monoclinic Nb2PtSe4S2 in C2/m, no. 12 by r2SCAN+rVV10 => ⟨ε_2^inter⟩ (800–2500 nm) 4.3
hexagonal Y3NiGa2Al3 in P-62m, no. 189 by r2SCAN => ⟨ε_2^inter⟩ (800–2500 nm) 28
tetragonal VPd4Pt4 in I4/mmm, no. 139 by r2SCAN => ⟨ε_2^inter⟩ (800–2500 nm) 82
ZrPd6Cu in P4/mmm by r2SCAN => ⟨ε_2^inter⟩ (800–2500 nm) 33
tetragonal Sc3MnRh4 in P4/mmm, no. 123 by r2SCAN => ⟨ε_2^inter⟩ (800–2500 nm) 48
orthorhombic Zr2Ir3Si4 in Cmce, no. 64 by r2SCAN => ⟨ε_2^inter⟩ (800–2500 nm) 31
orthorhombic MgRh3Sn2 in Cmmm, no. 65 by r2SCAN => ⟨ε_2^inter⟩ (800–2500 nm) 22
Ta2V3Rh in P63/mmc by r2SCAN => ⟨ε_2^inter⟩ (800–2500 nm) 49
hexagonal Ta2Fe3Si in P63/mmc, no. 194 by r2SCAN => ⟨ε_2^inter⟩ (800–2500 nm) 54
tetragonal TiWZn in P4/nmm, no. 129 by r2SCAN => ⟨ε_2^inter⟩ (800–2500 nm) 42
monoclinic SrAu4Zn in C2/m, no. 12 by r2SCAN => ⟨ε_2^inter⟩ (800–2500 nm) 46
orthorhombic MgPd4Au in Cmmm, no. 65 by r2SCAN => ⟨ε_2^inter⟩ (800–2500 nm) 43
tetragonal La2Ir4GaSb3 in P-4m2, no. 115 by r2SCAN => ⟨ε_2^inter⟩ (800–2500 nm) 26
tetragonal CaRh2Ga2 in P4/mbm, no. 127 by r2SCAN => ⟨ε_2^inter⟩ (800–2500 nm) 20
rhombohedral NiAl in R-3, no. 148 by r2SCAN => ⟨ε_2^inter⟩ (800–2500 nm) 41
tetragonal PaAs2 in P4/nmm, no. 129 by r2SCAN => ⟨ε_2^inter⟩ (800–2500 nm) 17
tetragonal RhIrPt in P4/nmm, no. 129 by r2SCAN => ⟨ε_2^inter⟩ (800–2500 nm) 82
tetragonal Hf4AlSn in I422, no. 97 by r2SCAN => ⟨ε_2^inter⟩ (800–2500 nm) 25
orthorhombic Sc3HfZr4 in Pmm2, no. 25 by r2SCAN => ⟨ε_2^inter⟩ (800–2500 nm) 32
LaWGe3 in P63/mmc by r2SCAN => ⟨ε_2^inter⟩ (800–2500 nm) 29
hexagonal Ti2CoAl3 in P63/mmc, no. 194 by r2SCAN => ⟨ε_2^inter⟩ (800–2500 nm) 39
monoclinic Sr8PdGe2 in C2/m, no. 12 by r2SCAN => ⟨ε_2^inter⟩ (800–2500 nm) 21
orthorhombic Cu2ZnGa in Pmmn, no. 59 by r2SCAN => ⟨ε_2^inter⟩ (800–2500 nm) 11
tetragonal Pd9Cu2Sn in P4/mmm, no. 123 by r2SCAN => ⟨ε_2^inter⟩ (800–2500 nm) 60